## HfGeO$_4$ [I-4m2]
HSE06 results
density: 7.136 g/cm³
mean distance to the nearest neighbour: 1.919 Å
lattice constant a: 3.815 Å
lattice constant c: 10.07 Å
mean distance from the Hf site to its 6 nearest neighbours: 2.061 Å

## LaPt$_4$AuGa$_2$ [R-3m]
r²SCAN results
density: 14.02 g/cm³
mean distance to the nearest neighbour: 2.659 Å
lattice constant a: 4.256 Å
lattice constant c: 28.44 Å
mean distance from the Au site to its 8 nearest neighbours: 2.794 Å

## Mg$_4$CuSe$_5$ [Immm]
r²SCAN results
density: 4.675 g/cm³
mean distance to the nearest neighbour: 2.671 Å
lattice constant a: 3.820 Å
lattice constant b: 5.371 Å
lattice constant c: 19.24 Å
mean distance from the Se site to its 6 nearest neighbours: 2.703 Å

## Zr8Cr [I4/mmm]
r²SCAN results
density: 6.622 g/cm³
mean distance to the nearest neighbour: 2.926 Å
lattice constant a: 10.87 Å
lattice constant c: 3.316 Å
mean distance from the Zr site to its first shell of neighbours: 3.191 Å